According to DFT (r2SCAN), PdNi (Pmmn) (spins alternating (010) planes) (remark: doubtful) has a mean density of states in a window of roughly ±0.4 eV centred on EF of 1.138 states/eV per atom.
According to DFT (PBEsol), BaSr2Nb3O9 (P4/mmm) (+0.8% biaxial strain in the (110) plane) (remark: doubtful) has a mean density of states in a window of roughly ±0.4 eV centred on EF of 0.238 states/eV per atom and an E_strained − E_unstrained of 1.436 meV atom⁻¹.
According to DFT (PBEsol), monoclinic ScRh₆C₂S₂ (Pm, #6) has a mean density of states in a window of roughly ±0.4 eV centred on EF of 0.580 states/eV per atom.
According to DFT (PBEsol), CsCl-type HgMn (Pm-3m) has a mean density of states in a window of roughly ±0.4 eV centred on EF of 0.586 states/eV per atom and a largest atomic spin magnetic moment of 3.550 μB. Experimentally, it has an ordered moment of 3.7 μB (powder, for Mn, neutron diffraction).
According to r2SCAN+rVV10, orthorhombic Ru₂NiAl₃ (Pmmm, #47) has a mean density of states in a window of roughly ±0.4 eV centred on EF of 0.316 states/eV per atom.
According to DFT (PBEsol), Na8IrPtO8 (P4/m) (remark: doubtful: a missing or small moment may come from starting with too little spin, or none) has a mean density of states in a window of roughly ±0.4 eV centred on EF of 0.766 states/eV per atom.
At the PBE+D3(BJ) level, trigonal Cu₂SbBr (P3m1, #156) shows a mean density of states in a window of roughly ±0.4 eV centred on EF of 0.413 states/eV per atom.
According to DFT (PBE), HfVO4 (Pmn21) has a mean density of states in a window of roughly ±0.4 eV centred on EF of 0.388 states/eV per atom.